{"compound": "free-standing (001) slab of monoclinic (P21/c) Hf₀.₅Zr₀.₅O₂ with 6 cation layers", "system": "Hf and Zr in alternate planes, 2×1 cell, bare, doped with 2 Nd for Hf and 1 O vacancy per 53 Å² cell, dopants in the second cation layer at the face with the lower vacuum level before doping", "method": "r2SCAN+rVV10", "remark": "not checked against measurements; the doped film is only metastable; includes a move of the O vacancy to the surface; the k-mesh can miss a band edge; 4f levels left out", "ionisation energy at the face with the higher vacuum level before doping [eV]": 7.98, "IE on the side of the slab with the lower vacuum level before doping [eV]": 6.15, "electron affinity on the side that had the higher vacuum level in the undoped film [eV]": 4.25, "electron affinity at the face with the lower pre-doping vacuum level [eV]": 2.42, "calculated bandgap (counting any surface states) [eV]": 3.72}
{"compound": "a shorted capacitor of wurtzite Al0.67Sc0.33N (0001) between Ti-ended TiN(111) electrodes", "system": "8 cation planes thick, ordered alloy with zigzag chains of the rarer cation, rock-salt TiN strained to fit the film, abrupt single-domain model, polarized from bottom to top, with one N moved from the film's outermost layer into the electrode at the top interface, one per 55 Å², neutral cell, planes counted from the interface that the polarization points away from", "method": "r2SCAN+rVV10", "remark": "not checked against measurements; the electrode is strained by up to 5.6%", "layer-projected DOS at the Fermi energy, cation layer 1 [per eV per cation]": 0.066, "layer-projected DOS at the Fermi energy, cation layer 2 [per eV per cation]": 0.0083, "layer-projected DOS at the Fermi energy, cation layer 3 [per eV per cation]": 0.00096, "layer-projected DOS at the Fermi energy, cation layer 4 [per eV per cation]": 0.00013, "layer-projected DOS at the Fermi energy, cation layer 5 [per eV per cation]": 0.00022, "layer-projected DOS at the Fermi energy, cation layer 6 [per eV per cation]": 0.00070}
{"compound": "α-quartz GeO2", "space_group": "P3121", "system": "F on O's site next to Y on Ge's site, charge +1, spin 1/2, about C1 symmetry, nucleus: Ge with 4 O at 1.73 to 1.74 Å, 3.6 Å from the atom with the most spin", "method": "DFT-HSE06", "remark": "the isotropic part lacks core polarization", "⁷³Ge isotropic HF parameter a [MHz]": 0.68, "⁷³Ge dipolar hyperfine constant T (A∥ = a_iso + 2T) [MHz]": -0.06}
{"compound": "wurtzite gallium(III) nitride", "system": "vacancy-indium pair (v_Ga–In_Ga), charge -1, spin 1, about Cs symmetry, nucleus: N with 3 Ga at 1.92 to 1.93 Å, with the most spin, mean of 2 alike", "method": "PBEsol on HSE06 geometries", "¹⁴N Fermi contact hyperfine constant [MHz]": 12.5, "dipolar hyperfine coupling T of ¹⁴N (A∥ = A_iso + 2T) [MHz]": 14.5, "¹⁴N nuclear quadrupole coupling constant [MHz]": 2.33, "∫(ρ↑ − ρ↓) dV over the atom's Voronoi cell [electrons]": 0.641}
{"compound": "clean W(110)", "system": "surface W atom (bonded to H and 10 W, and to Si of the adsorbate; level with the adsorbate-free surface's top heavy atom; one of 2 alike) beside reacted SiH2(NEt2)2 (split into C8H21N2Si (on W) and H (on W)), surface coverage 0.67 nm⁻²", "method": "PBEsol ΔSCF on r2SCAN+rVV10 geometries", "remark": "its lab check passed, but had no case like this; other products may be lower", "BE(W 4f7/2) relative to the Fermi edge with single-line experimental calibration [eV]": 31.10, "binding energy offset of the tungsten 4f7/2 photoemission peak from the substrate's own peak [eV]": -0.29}
{"compound": "LuPdGe", "space_group": "Imm2, #44", "system": "DFT-r2SCAN optimised structure, a_0 < c_0 < b_0", "method": "r2SCAN+SOC", "ballistic-limit conductance per cross-sectional area, current crossing the (001) plane [×10¹⁵ S/m²]": 0.217, "ballistic-limit conductance per cross-sectional area, current crossing the (100) plane [×10¹⁵ S/m²]": 0.412, "ballistic-limit conductance per cross-sectional area, current crossing the (010) plane [×10¹⁵ S/m²]": 0.206, "ballistic-limit conductance per cross-sectional area, current crossing the (110) plane [×10¹⁵ S/m²]": 0.407, "ballistic-limit conductance per cross-sectional area, current crossing the (101) plane [×10¹⁵ S/m²]": 0.375, "ballistic-limit conductance per cross-sectional area, current crossing the (011) plane [×10¹⁵ S/m²]": 0.216}
{"compound": "diamond (carbon)", "system": "substitutional gold (Au_C), spin-polarized, total moment 2 μB at charge state +1 and 3 μB at charge state 0", "method": "HISS", "remark": "the spin is unsure; such values missed their lab check", "vertical PL energy, conduction band electron captured by the defect at q = +1 [eV]": 3.91, "vertical optical ionization energy, electron to the conduction band, initial charge state 0 [eV]": 4.29, "vertical PL energy, valence band hole captured by the defect at q = 0 [eV]": 1.73, "vertical photoionisation energy for hole release from charge state +1 [eV]": 2.11}
{"compound": "reaction of HF with SiF₃(SiH₂OH) in water to give SiF₄ and SiH₃(OH)", "system": "1 M undissociated species in pure water, implicit solvent only", "method": "ωB97M-V/C-PCM//B3LYP-D4", "remark": "checked against only a few measurements", "Δ_rG(25 °C) [kJ/mol]": -143.5}
{"compound": "solid Gd(bipy)(C6H9O2)3 (C6H9O2 has SMILES CCC(=O)C=C(C)[O-])", "system": "molecular solid, P21/c, 4 f.u. per primitive cell, assumed isostructural with the erbium analogue", "method": "PBE0-D4//rev-vdW-DF2", "remark": "the same calculation in rev-vdW-DF2 missed its lab check on differences between like compounds", "magnitude of the static lattice energy (vibrations neglected) [kJ/mol]": 195.7, "heat of sublimation at 298 K (approximated as static energy − 2RT) [kJ/mol]": 190.8, "D4 dispersion correction to the static sublimation energy [kJ/mol]": 194.4}
{"compound": "reaction of H₃O⁺(aq) with the ZrO₂ model cluster Zr(OH)₃-OZr(OH)₃ that hydrolyzes the Zr–O bond", "system": "1 additional explicit water molecule(s), etchant 1 mol/L, hydrolysis pathway", "method": "ωB97M-V/SMD//B3LYP-D4", "remark": "this method missed its lab check; includes the metal's uptake of water; the metal may hold too few waters; with so few waters the separated reactants lie too high, so the etchant seems too reactive; forms with a further bridge, which can be much lower, were left out", "Gibbs free energy of activation for Zr–O bond cleavage at 25 °C relative to the separated reactants [kJ/mol]": -24.2, "G_rel of the product complex (25 °C, reference: infinitely separated reactants) [kJ/mol]": -25.4}
{"compound": "aqueous conversion of [CeF4(OH)(H2O)2]⁻ (pentagonal bipyramidal, singlet) to [CeF4(OH)]⁻ (trigonal bipyramidal, singlet)", "system": "water in the balanced reaction taken as liquid", "method": "LC-ωPBE-D3(BJ)/SMD//B3LYP-D4 with no outer waters", "remark": "not checked against measurements", "standard Gibbs energy change at 25 °C [kJ/mol]": -19.4}
{"compound": "amorphous In-Ga-O with In:Ga = 1:5", "system": "O atom (bonded to 1 In and 2 Ga; 2.82 Å from the defect) at an O vacancy (charge 0; the missing O was bonded to 1 In and 2 Ga; nearest metals In at 1.4 Å, Ga at 1.5 Å, Ga at 2.5 Å, In at 3.4 Å and Ga at 3.6 Å)", "method": "DFT-r2SCAN", "remark": "not checked against measurements; a learned potential made the glass; with the core hole its sign may differ", "O 1s XPS binding energy shift (initial-state approximation) referenced to the mean of all O sites in the defect-free film [eV]": -0.05, "O 1s binding energy shift in the initial-state approximation, relative to the same atom without the defect [eV]": 0.13}
{"compound": "aqueous conversion of [Fe(C5H11NO2S)(OH)(H2O)4]²⁺ (octahedral, sextet, ligand bound by 1 carboxyl O, protonated at amine N) to [Fe(C5H11NO2S)(OH)(H2O)3]²⁺ (octahedral, sextet, ligand bound by 1 carboxyl O and 1 thioether S, protonated at amine N)", "system": "balanced by liquid water; ligand, in any protonation state: L-methioninate", "method": "PBE0-D3(BJ)/SMD//B3LYP-D4 with no outer waters", "remark": "not checked against measurements", "standard Gibbs energy change at 25 °C [kJ/mol]": -1.8}
{"compound": "Sb5/Pt(111)", "system": "not reacted with the substrate", "method": "DFT-PBEsol", "remark": "the same calculation in r2SCAN+rVV10 missed its lab check; a larger cell may hold a lower, longer shape", "flat-lying to heaped or upright conversion energy [eV]": 2.34}
{"compound": "rutile stannic oxide", "space_group": "P4₂/mnm, #136", "system": "zinc-aluminum pair (Zn_Sn–Al_Sn), charge -2, spin 1/2, about Cs symmetry, nucleus: Zn with 5 O at 2.04 to 2.10 Å, part of the defect, 2.35 Å from the atom with the most spin", "method": "DFT-HSE06", "C_Q(⁶⁷Zn) [MHz]": 12.2, "η": 0.28, "∫(ρ↑ − ρ↓) dV over the atom's Voronoi cell [electrons]": -0.003, "s-projected spin magnetization within the atom's PAW sphere [electrons]": -0.001, "p-orbital spin population in the atom's PAW sphere [electrons]": -0.002, "d contribution to the site's PAW-sphere spin magnetisation [electrons]": 0.001}
{"compound": "amorphous In-Zn-O with In:Zn = 1:5", "system": "O atom (bonded to 1 In and 3 Zn; 2.97 Å from the defect) at an O vacancy holding two H (charge +2; as one H on metal and a hydroxyl; the missing O was bonded to 4 Zn; nearest metals Zn at 1.9 Å, Zn at 2.0 Å, Zn at 2.2 Å, Zn at 2.4 Å and Zn at 2.7 Å)", "method": "HSE06 on r2SCAN geometries", "remark": "such values missed their lab check; a learned potential made the glass; the sign means little, as η is near 1", "nuclear quadrupole coupling constant C_Q of ¹⁷O [MHz]": -2.40}
{"compound": "splitting of surface-bound MoF₅ into adsorbed MoF₄ and one fluorine adatom on the silicon-terminated (110) face of Mo₃Si precovered with 14.8 hydrogen atoms per square nanometer", "system": "periodic surface cell of 1.35 square nanometres", "method": "harmonic transition-state theory on RPBE//rev-vdW-DF2", "remark": "the layer rearranges into a higher form than its reference, and a lower one may exist; may be too fast, as any rise to the separated fragments isn't counted; further bonds break past the saddle", "decadic logarithm of the reactive sticking coefficient at 300 °C in the absence of blocking by the layer": -0.1}
{"compound": "4H-carborundum", "system": "molybdenum at an interstitial site (Moᵢ), 4H polytype, charge +3, spin 3/2, about C3v symmetry, nucleus: C with 4 Si at 1.84 to 1.90 Å, 3.97 Å from the atom with the most spin, mean of 3 alike", "method": "r2SCAN on HSE06 geometries", "remark": "the ground state is unsure; in a test radical the isotropic part was over 25% off the all-electron value", "A_iso(¹³C) [MHz]": 5.13, "¹³C anisotropic hyperfine parameter b (A∥ = a + 2b) [MHz]": 0.94}
{"compound": "Pt2Si", "space_group": "I4/mmm", "system": "free-standing 0.45 nm diameter [100] nanowire, 4 atoms per repeat, as Pt2Si2, 300 K, current along the wire", "method": "RPBE on rescaled r2SCAN geometries", "remark": "not checked against measurements", "ballistic conductance at E − E_F = -0.2 eV [G₀]": 2.26, "ballistic conductance at E − E_F = -0.1 eV [G₀]": 1.11, "ballistic conductance at E − E_F = +0.1 eV [G₀]": 1.43, "ballistic conductance at E − E_F = +0.2 eV [G₀]": 1.98}
{"compound": "AlH3(N(CH3)3) adsorbed on Al-terminated Al3Ta(110) precovered with 8.6 CH3O per nm²", "system": "periodic surface cell of 1.4 square nanometres", "method": "optB88-vdW//rev-vdW-DF2", "remark": "the same calculation in rev-vdW-DF2 missed its lab check on clean surfaces; an adsorbed state may be short-lived; it may split as it lands; the layer has a lower arrangement that the search missed", "adsorption energy E_ads (negative = bound) [eV]": -0.48}
{"compound": "hydrogenated amorphous silicon carbide (SiC:H) with 42% H (modelled as Si40C44H60)", "system": "reaction Si-CH3 + HBr → Si-Br + CH4 of one molecule with one Si-CH3 bond, lowest found in a search over such bonds", "method": "rev-vdW-DF2 on r2SCAN+rVV10 geometries", "remark": "barely checked against measurements; the glass is a bond-switching model; probably about 0.2 eV too low, to judge by coupled cluster on molecules; a higher saddle may lie on the way", "energy of the transition state with respect to the separated reactants (free molecule and glass) [eV]": 0.77}
{"compound": "titanium monocarbide (TiC)", "space_group": "Fm-3m, #225", "system": "vacancy-mediated iron diffusion, substitutional on the C site, paired with V_C", "method": "PBEsol on r2SCAN geometries", "magnetic moment of Fe in the lowest-energy state [Bohr magnetons]": 0}
{"compound": "Si₀.₅Ge₀.₅(100)(2×1) surface with one chlorine atom bonded to each end of every dimer", "system": "O atom (bonded to 2 Si of the surface; O-surface Si 1.62 to 1.64 Å) of reacted O3 (split into 2 × O (on Si) and O (on Ge and Si)), surface coverage 0.82 nm⁻²", "method": "PBEsol ΔSCF on r2SCAN+rVV10 geometries", "remark": "not checked against measurements; one random arrangement of the alloy; other products may be lower", "O 1s binding energy shift relative to O bonded to O in gas-phase O₃ [eV]": -4.60}
{"compound": "wurtzite aluminium nitride", "space_group": "P6₃mc, #186", "system": "zirconium at the aluminum position (Zr_Al), charge 0, spin 1/2, about Cs symmetry, nucleus: Al with 4 N at 1.85 to 1.90 Å, 3.2 Å from the atom with the most spin, mean of 2 alike", "method": "DD-PBE0 on HSE06 geometries", "remark": "the isotropic part lacks core polarization", "a_iso(²⁷Al) [MHz]": 17.9, "axial part b of the aluminum-27 hyperfine interaction (A∥ = A_iso + 2b) [MHz]": 1.30}
{"compound": "CO adsorbed on Al/Cu-terminated η2-CuAl(001) (axes b < c < a)", "method": "rev-vdW-DF2", "remark": "this method missed its lab check", "adsorption energy E_ads (negative = bound) [eV]": -0.77, "formation energy E_f with respect to gaseous CH₄, H₂O and H₂ [eV]": 1.99}
{"compound": "hydroxylated anatase TiO₂(001) slab with 4.7 terminally bound OH per nm² of surface", "system": "surface Ti atom (bonded to 5 O, and to O of the adsorbate; 1.6 Å below the adsorbate-free surface's top heavy atom) beside the adsorbed product of the step O-Ti(NMe2)3* + O3 → O-Ti(NMe2)2(NMeCH2-OOOH)* (earlier: Ti(NMe2)4 binds at O-H and loses NMe2 as HNMe2), surface coverage 0.78 nm⁻²", "method": "r2SCAN on r2SCAN+rVV10 geometries", "remark": "the real surface's full reconstruction is left out; the product may have lower forms", "Ti Bader charge (ground state) [e]": 2.33}
{"compound": "bare (010) face of beta-phase Ga₂O₃", "system": "reaction Ga(acac)* + Hacac(g) → Ga(acac)2* + H* (on O) at a top Ga atom (originally bonded to 3 O), in-plane supercell area: 1.37 nm2", "method": "r2SCAN+rVV10", "remark": "not checked against measurements; a state may be metastable; crowded by its periodic images; the surface is metastable, as it has a lower form", "ligand uptake energy (negative = exothermic) [eV]": -2.38}
{"compound": "amorphous In-Ga-Zn-O (In:Ga:Zn = 5:1:3)", "system": "Zn atom (bonded to 4 O; 2.42 Å from the defect) at interstitial H (charge -1; as a hydroxyl; nearest metals Ga at 2.3 Å, Zn at 2.4 Å, In at 2.7 Å, Zn at 2.8 Å and In at 2.9 Å)", "method": "LAK on r2SCAN geometries", "remark": "such values missed their lab check; a learned potential made the glass; it may ionize in a larger cell; metals trap two of the electrons, and in HSE06 such forms are almost never as stable as charge +1; includes a lasting rearrangement of the glass", "⁶⁷Zn quadrupole coupling constant (C_Q) [MHz]": 24.4}
{"compound": "reaction of H₃O⁺(aq) with the AlSb model cluster AlCl₂(H₂O)-SbH₂ that hydrolyzes the Al–Sb bond", "system": "3 extra explicit H2O, [etchant] = 1 M, hydrolysis pathway", "method": "ωB97M-V/SMD//B3LYP-D4", "remark": "this method missed its lab check; the metal has fewer neighbors than in many solids, so may react far more easily than its film; the metal may hold too few waters; ωB97M-V's barriers on metals are below measured ones", "gas-phase ΔE_el part of the activation Gibbs energy at 25 °C [kJ/mol]": -67.3, "continuum solvation component of the Gibbs free energy barrier at 25 °C [kJ/mol]": 46.9, "ZPE correction to the activation free energy at 25 °C [kJ/mol]": 0.3, "thermal enthalpy term in the activation free energy at 25 °C [kJ/mol]": -3.2, "activation entropy term −TΔS‡ at 25 °C [kJ/mol]": 63.2}
{"compound": "the reaction CH3Cl* → CH3* + Cl* on Al-terminated D023-ZrAl3(110)", "method": "RPBE//rev-vdW-DF2", "activation energy from the adsorbed reactant [eV]": 0.35, "transition-state level on the energy profile, with the gas-phase reactant as zero [eV]": 0.36}
{"compound": "bare wurtzite ZnO(10-10)", "system": "ordered monolayer of the thiol C6HF5S (R-SH → RS* + H*, R = pentafluorophenyl, H* on a surface anion), 3.98 molecules per nm², 2 per cell", "method": "BEEF-vdW on rev-vdW-DF2 geometries", "remark": "not checked against measurements", "monolayer formation energy per molecule from the uncoated substrate and the vapor (negative values favorable) [eV]": -1.95}
{"compound": "Br solute atom in the [001]-tilt Σ5 (210) symmetric grain boundary of bcc Mo", "system": "Γ = 1/0.89 atoms/nm²", "method": "DFT-PBEsol", "remark": "only its sign in r2SCAN was checked against measurements", "Rice-Wang strengthening energy per solute atom (positive = strengthening, negative = embrittling), solute in its most stable site on either fracture surface [eV]": -4.40}